Simulation summary

rhombohedral KZn4P3 (R-3m) was studied in r2SCAN + SOC, where its valence-band spin splitting equals 0.00 meV, its valence-band spin-splitting strength αv equals 0.00 eV Å, its spin-splitting energy ΔE (CB) equals 0.00 meV and its spin-splitting strength α in the conduction band equals 0.00 eV Å.
Within r2SCAN + SOC, rhombohedral Pb2SeI2 (R-3m) is found to have a valence-band spin splitting of 0.00 meV, a valence-band spin-splitting strength αv of 0.00 eV Å, a spin-splitting energy ΔE (CB) of 0.00 meV and a spin-splitting strength α in the conduction band of 0.00 eV Å.
Within r2SCAN + SOC, monoclinic Bi2Te2O7 (C2/m) is found to have a valence-band spin splitting of 0.00 meV, a valence-band spin-splitting strength αv of 0.00 eV Å, a spin-splitting energy ΔE (CB) of 0.00 meV and a spin-splitting strength α in the conduction band of 0.00 eV Å.
Within r2SCAN + SOC, KCaPO4 (Pnma) is found to have a valence-band spin splitting of 0.00 meV, a valence-band spin-splitting strength αv of 0.00 eV Å, a spin-splitting energy ΔE (CB) of 0.00 meV and a spin-splitting strength α in the conduction band of 0.00 eV Å.
triclinic C12H12N2Te2 (P-1) was studied in r2SCAN + SOC, where its valence-band spin splitting equals 0.00 meV, its valence-band spin-splitting strength αv equals 0.00 eV Å, its spin-splitting energy ΔE (CB) equals 0.00 meV and its spin-splitting strength α in the conduction band equals 0.00 eV Å.
Within r2SCAN + SOC, monoclinic Na2SiO2(OH)2·5H2O (P2_1) is found to have a valence-band spin splitting of 0.00 meV and a spin-splitting energy ΔE (CB) of 0.00 meV.
Within r2SCAN + SOC, triclinic C10H23NOZn (P-1) is found to have a valence-band spin splitting of 0.00 meV, a valence-band spin-splitting strength αv of 0.00 eV Å, a spin-splitting energy ΔE (CB) of 0.00 meV and a spin-splitting strength α in the conduction band of 0.00 eV Å.
Within r2SCAN + SOC, tetragonal BaAl2Te4 (I422) is found to have a valence-band spin splitting of 0.00 meV, a valence-band spin-splitting strength αv of 0.09 eV Å and a spin-splitting energy ΔE (CB) of 0.00 meV.
Within r2SCAN + SOC, rhombohedral Ca2Mg(BO3)2 (R-3m) is found to have a valence-band spin splitting of 0.00 meV, a valence-band spin-splitting strength αv of 0.00 eV Å, a spin-splitting energy ΔE (CB) of 0.00 meV and a spin-splitting strength α in the conduction band of 0.00 eV Å.
Within r2SCAN + SOC, rhombohedral Cu2MgSn3S8 (R-3m) is found to have a valence-band spin splitting of 0.00 meV, a valence-band spin-splitting strength αv of 0.00 eV Å, a spin-splitting energy ΔE (CB) of 0.00 meV and a spin-splitting strength α in the conduction band of 0.00 eV Å.
Within r2SCAN + SOC, tetragonal Cd2SbCl (I-42d) is found to have a valence-band spin splitting of 58 meV, a spin-splitting energy ΔE (CB) of 0.00 meV and a spin-splitting strength α in the conduction band of 0.10 eV Å.
Within r2SCAN + SOC, rhombohedral Rb2SiTe3O12 (R-3m) is found to have a valence-band spin splitting of 0.00 meV, a valence-band spin-splitting strength αv of 0.00 eV Å, a spin-splitting energy ΔE (CB) of 0.00 meV and a spin-splitting strength α in the conduction band of 0.00 eV Å.
Within r2SCAN + SOC, tetragonal KNaWO2F4 (P4/nmm) is found to have a valence-band spin splitting of 0.00 meV, a valence-band spin-splitting strength αv of 0.00 eV Å, a spin-splitting energy ΔE (CB) of 0.00 meV and a spin-splitting strength α in the conduction band of 0.00 eV Å.
orthorhombic LiHf2N3 (Cmcm) was studied in r2SCAN + SOC, where its valence-band spin splitting equals 0.00 meV, its valence-band spin-splitting strength αv equals 0.00 eV Å, its spin-splitting energy ΔE (CB) equals 0.00 meV and its spin-splitting strength α in the conduction band equals 0.00 eV Å.
triclinic C25H20N2O8 (P1) was studied in r2SCAN + SOC, where its valence-band spin splitting equals 0.00 meV and its spin-splitting energy ΔE (CB) equals 0.00 meV.
Within r2SCAN + SOC, monoclinic AgAlTeS (Cc) is found to have a valence-band spin splitting of 18 meV, a valence-band spin-splitting strength αv of 0.30 eV Å, a spin-splitting energy ΔE (CB) of 0.00 meV and a spin-splitting strength α in the conduction band of 0.14 eV Å.